Calculated properties

[DFT (r2SCAN)] LiRu2Si (Fm-3m): density = 8.23 g/cm³, cohesive energy = 5.05 eV/atom, states at Fermi level = 0.89 per eV per atom
[r²SCAN+rVV10] H2S3Cl3F3 (P1): density = 2.15 g/cm³, cohesive energy = 2.72 eV/atom
[r²SCAN+D4] O (I4/mmm): density = 1.80 g/cm³, energy above competing phases = -66 meV/atom [measured: O (solid): density 1.568 g/cm³ (0 K)]
[DFT (PBE)] FeMn5P3 (Ama2), no spin: density = 7.11 g/cm³, cohesive energy = 4.27 eV/atom, states at Fermi level = 0.95 per eV per atom
[DFT (r2SCAN)] Ba4P4Ti (P-43n): density = 4.13 g/cm³, energy above competing phases = -44 meV/atom, cohesive energy = 4.25 eV/atom
[r²SCAN+rVV10] BaBr3Cs (Cmcm): density = 4.06 g/cm³, energy above competing phases = 60 meV/atom, cohesive energy = 3.79 eV/atom [measured: BaBr3Cs (phase not stated): density 3.8 g/cm³ (single crystal, Eu-doped)]
[DFT (r2SCAN)] copper(II) sulphide (R-3m): density = 4.59 g/cm³, energy above competing phases = 48 meV/atom, cohesive energy = 3.67 eV/atom, states at Fermi level = 0.65 per eV per atom [measured: CuS (P63/mmc): cohesive energy 670.2 kJ/mol (298.15 K, atomisation enthalpy at 298 K); CuS (hexagonal, P63/mmc): density 4.68 g/cm³ (293 K)]
[r²SCAN+rVV10] Ba2GdKSe4 (I4/mmm): density = 5.00 g/cm³, energy above competing phases = 97 meV/atom, cohesive energy = 4.67 eV/atom